Computed values

Formula & Space group & System & Method & Remark & ¹⁷O quadrupole coupling constant [MHz] \\
\hline
monoclinic hafnium oxide & P2$_1$/c & point defect Ta$_{\mathrm{i}}$, charge +2, spin 1/2, about C1 symmetry, nucleus: O with 1 Ta at 2.12 Å and 4 Hf at 2.13 to 2.44 Å, 2.12 Å from the atom with the most spin & r2SCAN on HSE06 geometries & the sign means little, as η is near 1 & 1.95 \\